DFT results

| formula | system | theory | remark | (+2/+1) charge transition level above the VBM of amorphous Si3N4 [eV] | (-1/-2) charge transition level above the VBM of amorphous Si3N4 [eV] |
|---|---|---|---|---|---|
| phosphorus substituting for a threefold-coordinated silicon atom bonded to three nitrogen atoms close to the interface of SiO2 on Si3N4 | 6.8 Å into the amorphous Si3N4 from interface 1 | r2SCAN meta-GGA | one site in one model; a metastable level in HSE06; the same calculation in HSE06 missed its lab check | 1.31 | 2.41 |